* gallium aluminum antimonide (GaAlSb2) (space group #160), gap: own, wavelength: 365, period: 100, width: 30, height: 150: r²SCAN+rVV10, with independent particles film's refractive index n at 365 nm 4.50, film's extinction coefficient k at 365 nm 2.09
* titanium tantalum germanide (Ti2TaGe2) (space group #127): DFT-r2SCAN volume 16.0 Å³ per atom